Calculated properties

Formula, System, Theory, Remark, Most stable charge state from the VBM to the CBM of 4H-SiC [e]
Al on Si's site with added H near the interface of SiO2 on the polar faces of 4H-SiC, "0.6 Å into the 4H-SiC from interface 1, the Si face, (0001), of 4H-SiC against SiO2", HSE06, one site in one model; shallow levels aren't counted; its depth differs with its charge, 0.00